First-principles data

rearranged configuration of F-bearing a-HfO$_2$ after HF adsorption at 1.7 molecules/nm², 1.20 nm² slab cell by r²SCAN+rVV10 (remark: a rebuilt layer, which a real surface needn't reach; one patch of a glass that a learned potential made) → valence band maximum of the slab's upper half relative to vacuum -7.06 eV, LUMO level of the upper half of the slab relative to vacuum -2.71 eV
AlN(10$\bar{1}$0) + 13.0 F/nm² (adsorbed on the bare surface), 0.93 nm² slab cell by r²SCAN+rVV10 (remark: a rebuilt layer, which a real surface needn't reach; not fully relaxed) → valence band maximum of the slab's upper half relative to vacuum -5.69 eV, LUMO level of the upper half of the slab relative to vacuum -4.35 eV